Calculated properties

- Ba$_2$Ge (barium germanide) in Fm-3m, cubic: r²SCAN formation energy -0.60 eV/atom
- Zr$_2$N (zirconium nitride) in P4$_2$/mnm, tetragonal: GGA-PBEsol cell volume per atom 15.7 Å3/atom
- Mg3Si2Te6 in R-3: G0W0@r²SCAN (with r²SCAN's spin-orbit coupling added) calculated minimum direct band gap (G0W0+SOC) 2.37 eV, lowest direct bandgap relative to the fundamental bandgap (one-shot GW with spin-orbit interaction) 0.00 eV
- Ca$_5$Hg$_6$O$_{11}$ (calcium mercury oxide) in Cmcm, orthorhombic: r²SCAN0 cell volume per atom 20.9 Å3/atom